Calculated properties

Formula & System & Method & Remark & Shortest O-Zn bond distance [Å] & Largest bond length d(O–Zn) [Å] & Bond length between surface O and adsorbate Zr [Å] & H-bond distance as acceptor, measured to the H on the donor O [Å] \\
\hline
amorphous InGaZnO4 with a surface OH density of 6.9 nm⁻² & surface O atom (bonded to 2 Zn, and to Zr of the adsorbate; accepting an H bond from O; 1.7 Å below the adsorbate-free surface's top heavy atom) beside intact adsorbed ZrCl4, adsorbate coverage of 0.86 per nm² & r2SCAN+rVV10 & one small patch, and a learned potential made the glass; the surface is metastable, as it has a lower form; a bond of the surface opens & 1.91 & 1.96 & 2.00 & 2.08 \\